We ran r2SCAN on the (110) tetragonal MnGaSn surface in I4/mmm, no. 139 (top layer a half layer of Mn, then GaSn) and found that its outward shift δz of outer Mn atoms with respect to mid-slab is -0.21 Å. When the (010) thortveitite-type Mg2As2O7 surface (top layer Mg, then 2 O) is calculated with r2SCAN, the outward shift δz of outer Mg atoms with respect to mid-slab is -0.32 Å. We ran r2SCAN on the (001) tetragonal Ni3Pt4Sn surface in I4/mmm, no. 139 (top layer a half layer of NiSn, then 2 Pt) and found that its outward shift δz of outer Sn atoms with respect to mid-slab is -0.07 Å and its outward shift δz of outer Ni atoms with respect to mid-slab is -0.40 Å. We ran r2SCAN+U on the (011) monoclinic LaMnTeO6 surface in C2/c, no. 15 (top layer 2 O, then 2 O and MnTe) and found that its outward shift δz of outer O atoms with respect to mid-slab is -0.05 Å. We ran r2SCAN on the (010) triclinic RbC2N7O6 surface in P-1, no. 2 (top layer O, then O and N) and found that its outward shift δz of outer O atoms with respect to mid-slab is 0.05 Å. We ran r2SCAN on the (10-2) monoclinic TlH2PO4 surface in P21/c, no. 14 (top layer a half layer of Tl2H, then O) and found that its outward shift δz of outer H atoms with respect to mid-slab is -0.37 Å. We ran r2SCAN on the (041) orthorhombic TlCuHfSe3 surface in Cmcm, no. 63 (top layer a half layer of HfSe2, then Se) and found that its outward shift δz of outer Hf atoms with respect to mid-slab is -0.34 Å. When the (100) tetragonal Bi2OSe2 surface in P4/nmm, no. 129 (top layer Bi2OSe2, then Bi2OSe2) is calculated with r2SCAN+rVV10, the outward shift δz of outer O atoms with respect to mid-slab is -0.34 Å. When the (10-11) rhombohedral Sb4Te3 surface in R-3m, no. 166 (top layer Te, then Sb) is calculated with r2SCAN+rVV10, the outward shift δz of outer Te atoms with respect to mid-slab is -0.01 Å. We ran r2SCAN on the (111) surface of B2 YCd in Pm-3m (ending in half a plane of Cd over Y) and found that its outward shift δz of outer Cd atoms with respect to mid-slab is -0.31 Å. We ran r2SCAN+rVV10 on the (100) orthorhombic Cd2ZnTe2Se surface in Cmc21, no. 36 (top layer CdTe, then ZnSe) and found that its outward shift δz of outer Te atoms with respect to mid-slab is 0.23 Å and its outward shift δz of outer Cd atoms with respect to mid-slab is -0.55 Å. We ran r2SCAN on the (101) tetragonal LaRu2Ge2 surface in I4/mmm, no. 139 (top layer a half layer of La, then Ru) and found that its outward shift δz of outer La atoms with respect to mid-slab is -0.32 Å. We ran r2SCAN+rVV10 on the (1-10) triclinic C20H26O16Zn2 surface in P-1, no. 2 (top layer O (out of ZnC3HO2), then H, C, O, ZnC3HO (out of ZnC3HO2) and CO) and found that its outward shift δz of outer O atoms with respect to mid-slab is -0.96 Å. When the (001) tetragonal GaAlP2 surface in P-4m2, no. 115 (top layer a half layer of Ga, then P) is calculated with r2SCAN, the outward shift δz of outer Ga atoms with respect to mid-slab is -1.12 Å. When the (10-10) hexagonal LaRh3B2 surface in P6/mmm, no. 191 (top layer a half layer of LaRh, then B) is calculated with r2SCAN, the outward shift δz of outer La atoms with respect to mid-slab is -0.34 Å and the outward shift δz of outer Rh atoms with respect to mid-slab is -0.21 Å. We ran r2SCAN on the (01-11) surface of Co2AlSi2 in P-3m1 (ending in Si over Co) and found that its outward shift δz of outer Si atoms with respect to mid-slab is -0.32 Å. We ran r2SCAN+rVV10 on the (001) monoclinic Y5BiTe5 surface in C2/m, no. 12 (top layer a half layer of Te, then YTe) and found that its outward shift δz of outer Te atoms with respect to mid-slab is 0.06 Å. We ran r2SCAN on the (110) CuAl2-type Zr2Rh surface (top layer a half layer of Zr, then Zr) and found that its outward shift δz of outer Zr atoms with respect to mid-slab is -0.32 Å. When the (131) orthorhombic PrCuGe2 surface in Cmcm, no. 63 (top layer Cu, then Ge) is calculated with r2SCAN, the outward shift δz of outer Cu atoms with respect to mid-slab is -0.39 Å. We ran r2SCAN+U on the (010) monoclinic Mg(VO)2(PO4)2 surface in P21/c, no. 14 (top layer a half layer of O, then V) and found that its outward shift δz of outer O atoms with respect to mid-slab is 0.00 Å. When the (111) CsCl-type ScRh surface (top layer a half layer of Rh, then Sc) is calculated with r2SCAN, the outward shift δz of outer Rh atoms with respect to mid-slab is -0.42 Å. When the (11-20) hexagonal K6HgSe4 surface in P63mc, no. 186 (top layer K, then KSe) is calculated with r2SCAN+rVV10, the outward shift δz of outer K atoms with respect to mid-slab is -0.07 Å. We ran r2SCAN on the (001) surface of Y2Ge2O7 in P43212 (ending in half a plane of Y2Ge2O2 over O) and found that its outward shift δz of outer Ge atoms with respect to mid-slab is -0.67 Å, its outward shift δz of outer O atoms with respect to mid-slab is 0.32 Å and its outward shift δz of outer Y atoms with respect to mid-slab is -0.47 Å. We ran r2SCAN on the (10-10) trigonal Yb2O2Se surface in P-3m1, no. 164 (top layer a half layer of Se, then YbO) and found that its outward shift δz of outer Se atoms with respect to mid-slab is 0.33 Å. We ran r2SCAN on the (20-1) monoclinic Ag2PdP2O7 surface in C2/c, no. 15 (top layer a half layer of PdO2, then O) and found that its outward shift δz of outer Pd atoms with respect to mid-slab is -1.08 Å. When the (001) monoclinic Sc2Te3 surface in P21/m, no. 11 (top layer Te, then Sc) is calculated with r2SCAN+rVV10, the outward shift δz of outer Te atoms with respect to mid-slab is 0.15 Å. When the (10-1) monoclinic BS2 surface in P21/c, no. 14 (top layer S (out of BS), then 2 S, B (out of BS), S, B, B, S and BS) is calculated with r2SCAN+rVV10, the outward shift δz of outer S atoms with respect to mid-slab is 0.04 Å. We ran r2SCAN on the (010) orthorhombic BaBi2O6 surface in Fddd, no. 70 (top layer BaBi2O6, then BaBi2O6) and found that its outward shift δz of outer Ba atoms with respect to mid-slab is -0.18 Å and its outward shift δz of outer Bi atoms with respect to mid-slab is -0.07 Å. When the (10-11) hexagonal IrO3 surface in P6322, no. 182 (top layer a half layer of O, then O, O and Ir) is calculated with r2SCAN, the outward shift δz of outer O atoms with respect to mid-slab is 0.01 Å. We ran r2SCAN on the (100) beta-TiFeH surface in Pmma, no. 51 (top layer a half layer of H, then TiFe) and found that its outward shift δz of outer H atoms with respect to mid-slab is -0.05 Å. When the (101) tetragonal Mg3Pd4Ga surface in I4/mmm, no. 139 (top layer a half layer of Mg, then Pd) is calculated with r2SCAN, the outward shift δz of outer Mg atoms with respect to mid-slab is -0.07 Å. When the (001) wolframite-type InVO4 surface (top layer O, then O and InV) is calculated with r2SCAN, the outward shift δz of outer O atoms with respect to mid-slab is -0.17 Å.